Simulation summary

zinc metagermanate (Pnma, orthorhombic), p-type conduction; HSE06+SOC; largest ratio of power factor to scattering time at 300 K 20 ×10¹⁰ W/(m K² s); largest ratio of power factor to scattering time at 600 K 32 ×10¹⁰ W/(m K² s); largest ratio of power factor to scattering time at 900 K 34 ×10¹⁰ W/(m K² s)
antimony selenide (P2₁/m, monoclinic), p-type conduction; HSE06+SOC; peak relaxation-time-normalized power factor at 900 K with S at least 100 μV K⁻¹ in absolute value 19 ×10¹⁰ W/(m K² s)
BaB4O7 (Pnma), electrons; r2SCAN+SOC; largest ratio of power factor to scattering time at 900 K 27 ×10¹⁰ W/(m K² s)
CaNb₂O₁₁P₂ (C2/c, monoclinic), p-type conduction; HSE06+SOC; largest ratio of power factor to scattering time at 600 K 7.7 ×10¹⁰ W/(m K² s); largest ratio of power factor to scattering time at 900 K 10 ×10¹⁰ W/(m K² s)
AgAlF₆Zn (P-31c, trigonal), p-type conduction; r2SCAN+SOC (remark: The holes are so heavy that they may hop rather than move in bands, which the calculation assumes); largest ratio of power factor to scattering time at 300 K 16 ×10¹⁰ W/(m K² s)
Ag2Ta4O11 (R-3c), holes; r2SCAN+SOC (remark: The holes are so heavy that they may hop rather than move in bands, which the calculation assumes); largest ratio of power factor to scattering time at 300 K 10 ×10¹⁰ W/(m K² s); largest ratio of power factor to scattering time at 600 K 12 ×10¹⁰ W/(m K² s)
AsCa₃P (P2₁/c, monoclinic), n-type carriers; r2SCAN+SOC (remark: The undoped crystal's own electrons and holes change the coefficient by 10 μV/K or more up to 10¹⁸ per cm³ at 900 K, and the second set's often at heavier doping and lower temperature too. Those values hang on the gap, and on giving electrons and holes the same relaxation time. r2SCAN usually makes a gap too narrow. HSE06 gives these bands a gap of 1.48 eV); largest ratio of power factor to scattering time at 600 K 19 ×10¹⁰ W/(m K² s); largest ratio of power factor to scattering time at 900 K 21 ×10¹⁰ W/(m K² s)
CaO₁₁P₂Ta₂ (C2/c, monoclinic), p-type conduction; r2SCAN+SOC; largest ratio of power factor to scattering time at 600 K 8.0 ×10¹⁰ W/(m K² s); largest ratio of power factor to scattering time at 900 K 11 ×10¹⁰ W/(m K² s)
Cu2ZrSeS2 (C2/m), holes; r2SCAN+SOC (remark: The undoped crystal's own electrons and holes change the coefficient by 10 μV/K or more up to 10¹⁸ per cm³ at 600 K and up to 10¹⁹ at 900 K, and the second set's often at heavier doping and lower temperature too. Those values hang on the gap, and on giving electrons and holes the same relaxation time. r2SCAN usually makes a gap too narrow. HSE06 gives these bands a gap of 1.23 eV); largest ratio of power factor to scattering time at 300 K 7.7 ×10¹⁰ W/(m K² s)
InNOZn (Pmc2₁, orthorhombic), p-type conduction; HSE06+SOC; largest ratio of power factor to scattering time at 300 K 16 ×10¹⁰ W/(m K² s); largest ratio of power factor to scattering time at 600 K 43 ×10¹⁰ W/(m K² s); largest ratio of power factor to scattering time at 900 K 70 ×10¹⁰ W/(m K² s)
C4H6ClCuN10 (P2/c), holes; r2SCAN+SOC (remark: The undoped crystal's own electrons and holes change the coefficient by 10 μV/K or more up to 10¹⁸ per cm³ at 300 K, up to 10²⁰ at 600 K and up to 10²⁰ at 900 K, and the second set's often at heavier doping and lower temperature too. Those values hang on the gap, and on giving electrons and holes the same relaxation time. r2SCAN usually makes a gap too narrow; The holes are so heavy that they may hop rather than move in bands, which the calculation assumes); largest ratio of power factor to scattering time at 900 K 9.5 ×10¹⁰ W/(m K² s)
Cu3Ta7O19 (P63/m), holes; hybrid DFT (HSE06); largest ratio of power factor to scattering time at 300 K 9.1 ×10¹⁰ W/(m K² s); largest ratio of power factor to scattering time at 600 K 15 ×10¹⁰ W/(m K² s); largest ratio of power factor to scattering time at 900 K 17 ×10¹⁰ W/(m K² s)
Ba₅In₄S₇Te₄ (Imm2, orthorhombic), n-type carriers; r2SCAN+SOC; peak relaxation-time-normalized power factor at 300 K with S at least 100 μV K⁻¹ in absolute value 2.3 ×10¹⁰ W/(m K² s); peak relaxation-time-normalized power factor at 600 K with S at least 100 μV K⁻¹ in absolute value 11 ×10¹⁰ W/(m K² s)
C14H26CdN2O12 (P-1), holes; r2SCAN+SOC (remark: The holes are so heavy that they may hop rather than move in bands, which the calculation assumes); largest ratio of power factor to scattering time at 300 K 4.5 ×10¹⁰ W/(m K² s); largest ratio of power factor to scattering time at 600 K 4.2 ×10¹⁰ W/(m K² s); largest ratio of power factor to scattering time at 900 K 3.8 ×10¹⁰ W/(m K² s)
PZT 80/20 (Cm, monoclinic), p-type conduction; r2SCAN+SOC; largest ratio of power factor to scattering time at 300 K 7.9 ×10¹⁰ W/(m K² s); largest ratio of power factor to scattering time at 600 K 20 ×10¹⁰ W/(m K² s); largest ratio of power factor to scattering time at 900 K 32 ×10¹⁰ W/(m K² s)
AsGeSe (C2/m, monoclinic), p-type conduction; HSE06+SOC; largest ratio of power factor to scattering time at 300 K 11 ×10¹⁰ W/(m K² s); largest ratio of power factor to scattering time at 600 K 28 ×10¹⁰ W/(m K² s); largest ratio of power factor to scattering time at 900 K 44 ×10¹⁰ W/(m K² s)
TaS3 (P21/m), holes; r2SCAN+SOC (remark: The undoped crystal's own electrons and holes change the coefficient by 10 μV/K or more up to 10¹⁹ per cm³ at 300 K, up to 10²⁰ at 600 K and up to 10²⁰ at 900 K, and the second set's often at heavier doping and lower temperature too. Those values, of which some even have their sign reversed, hang on the gap, and on giving electrons and holes the same relaxation time. r2SCAN usually makes a gap too narrow. HSE06 gives these bands a gap of 0.49 eV); largest ratio of power factor to scattering time at 900 K 29 ×10¹⁰ W/(m K² s)
Zr3AlC2 MAX phase (P63/mmc), holes; HSE06+SOC; largest ratio of power factor to scattering time at 300 K 1.0 ×10¹⁰ W/(m K² s); largest ratio of power factor to scattering time at 600 K 4.0 ×10¹⁰ W/(m K² s); largest ratio of power factor to scattering time at 900 K 6.9 ×10¹⁰ W/(m K² s)
MgSeO4 (Pnma), holes; HSE06+SOC; largest ratio of power factor to scattering time at 900 K 24 ×10¹⁰ W/(m K² s)
Sr4MgSi2N6 (Fddd), electrons; HSE06+SOC; largest ratio of power factor to scattering time at 300 K 5.2 ×10¹⁰ W/(m K² s)
Bi₃InS₆ (R3m, rhombohedral), n-type carriers; r2SCAN+SOC (remark: The undoped crystal's own electrons and holes change the coefficient by 10 μV/K or more up to 10¹⁹ per cm³ at 900 K, and the second set's often at heavier doping and lower temperature too. Those values hang on the gap, and on giving electrons and holes the same relaxation time. r2SCAN usually makes a gap too narrow. HSE06 gives these bands a gap of 0.81 eV); peak relaxation-time-normalized power factor at 900 K with S at least 100 μV K⁻¹ in absolute value 8.6 ×10¹⁰ W/(m K² s)
Cu₂La₂O₂SSe (P4mm, tetragonal), n-type carriers; HSE06+SOC; largest ratio of power factor to scattering time at 300 K 6.9 ×10¹⁰ W/(m K² s); largest ratio of power factor to scattering time at 600 K 21 ×10¹⁰ W/(m K² s); largest ratio of power factor to scattering time at 900 K 46 ×10¹⁰ W/(m K² s)
15R-ZnS (R3m), holes; HSE06+SOC; peak relaxation-time-normalized power factor at 300 K with S at least 100 μV K⁻¹ in absolute value 8.9 ×10¹⁰ W/(m K² s)
Cd2SnSiAs4 (I-42m), holes; HSE06+SOC; peak relaxation-time-normalized power factor at 300 K with S at least 100 μV K⁻¹ in absolute value 9.6 ×10¹⁰ W/(m K² s)